{"formula": "Sn₂Zn₂Ag₄S₂Te₅I", "sg": "No. 1", "case": "close pair", "xc": "r²SCAN+D3(BJ)", "remark": "doubtful", "pair association energy (negative favors association) [eV]": -0.632}
{"formula": "K₃OBr", "sg": "No. 127", "case": "(100)-oriented surface, 7.3 Å film", "xc": "HISS", "electron affinity [eV]": 0.80}
{"formula": "Ga₃NiRh₂Hf₃", "sg": "No. 189", "case": "(101̄0)-oriented surface, 12.3 Å film", "xc": "HSE06", "theoretical energy gap [eV]": 0.00}
{"formula": "Al₂Ru₃Nb", "sg": "No. 123", "case": "Vac_Al⁰, 24-atom cell, from the pure elements", "xc": "r2SCAN", "E_form [eV]": 4.52}
{"formula": "BaSO4", "sg": "Pnma", "case": "(001) surface, 10.7 Å film", "xc": "r2SCAN", "ionisation energy [eV]": 6.92}
{"formula": "CoScCs₂Br₆", "sg": "No. 164", "case": "Vac_Cs⁰, 30-atom cell", "xc": "r2SCAN", "net spin magnetisation per cell [Bohr magnetons]": 6.998, "largest atomic spin magnetic moment [Bohr magnetons]": 2.177}
{"formula": "AlRu₂La₂", "sg": "No. 71", "case": "(100)-oriented surface, 8.0 Å film", "xc": "MVS", "N(E) within ~0.2 eV of E_F [states/eV per atom]": 0.555}
{"formula": "shcherbinaite (V₂O₅)", "case": "Ru_V, 1 in 8", "xc": "optB88-vdW", "net spin magnetisation per cell [Bohr magnetons]": 1, "largest atomic spin magnetic moment [Bohr magnetons]": 0.498}
{"formula": "V₂Ga₂O₇", "sg": "No. 12", "case": "(010)-oriented surface, 4.3 Å film", "xc": "PBEsol+SOC", "largest atomic spin magnetic moment [Bohr magnetons]": 0.906, "highest atom-resolved orbital moment m_L in absolute value [Bohr magnetons]": 0.012}
{"formula": "PtFe₈", "sg": "No. 139", "case": "(100)-oriented surface, 17.1 Å film", "xc": "HISS", "WF [eV]": 3.75}
{"formula": "Sn₈IrCa₂", "sg": "No. 123", "xc": "r2SCAN", "lattice constant a [Å]": 4.696, "c [Å]": 12.54}
{"formula": "Fr4OCl2", "sg": "I4/mmm", "case": "(100) surface, 14.5 Å film", "xc": "PET-MAD-S 1.6 (machine-learned potential)", "surface energy per unit area [J/m²]": 0.09}